DFT results

When NbCrGe [No. 189] is calculated with DFT-r2SCAN, the net magnetic moment μ is 0.79 Bohr magnetons per atom.